1. tetragonal Gd$_2$Ge$_2$O$_7$ (space group P4$_1$2$_1$2, No. 92), 600 K: r2SCAN lattice thermal conductivity within one 100 nm grain (a) 1.5 W/(m K), lattice thermal conductivity within one 100 nm grain (b) 1.5 W/(m K), lattice thermal conductivity within one 100 nm grain (c) 1.9 W/(m K)